- *Mo(C₆H₆)₂ → *Mo(C₆H₆) + *C₆H₆ on the Si-terminated (112) facet of tetragonal-phase MoSi₂: optB88-vdW//rev-vdW-DF2 (remark: the same calculation in rev-vdW-DF2 missed its lab check; the path may rise further; only an estimate, as no saddle converged) activation barrier from the adsorbed reactant 2.06 eV, energy of the transition state relative to the gas-phase reactant 0.89 eV
- Gd-doped tetragonal (P42/nmc) Hf₀.₅Zr₀.₅O₂ with Gd on 6.25% of cation sites and compensating vacancies on 1.56% of O sites, ε_xx = ε_yy = +1% referred to the polar phase's (111) plane, this phase's own lowest-energy orientation, one SQS realization, Hf₁₅Zr₁₅Gd₂O₆₃: DFT (LDA) (remark: not checked against measurements; the tetragonal cell is distorted, and is tetragonal only on average) mean optical permittivity 5.30
- the aqueous cleavage of the Si-Si bond of Si(SiH3)(PH2)(OH)-SiH3 (a cluster model of silicon with phosphorus) by HF2⁻, 3 further explicit waters, etchant at 1 mol/L, associative path: ωB97M-V/SMD//B3LYP-D4 (remark: this method missed its lab check) electronic energy of the reactant complex relative to the separated reactants -36.5 kJ/mol, electronic energy of the first transition state relative to the separated reactants (Si-F forms and 2 H transfers) -15.8 kJ/mol, electronic energy of the intermediate relative to the separated reactants (adduct) -29.4 kJ/mol, electronic energy of the second transition state relative to the separated reactants (Si-Si breaks and 3 H transfers) 13.0 kJ/mol, electronic energy of the product complex relative to the separated reactants -160.9 kJ/mol
- clean Mo(110), O atom (in C8H10O2Ru; bonded to C, and to Mo of the surface) of reacted tricarbonyl(2,3-dimethylbutadiene)ruthenium (split into C8H10O2Ru (on Mo) and CO (on Mo)), areal coverage of 0.89 per square nanometer: r²SCAN ΔSCF on r²SCAN+rVV10 geometries (remark: its lab check passed, but had no case like this; other products may be lower) core-level O 1s binding energy (from the Fermi level, calibrated to one measured line) 530.74 eV